Calculated properties

HSE06 gives Cs2CdTe2 (Ibam) a ΔH_f of -1.04 eV/atom.
rVV10 gives orthorhombic MgSn3O4 (Amm2) a ΔH_f of -1.68 eV/atom.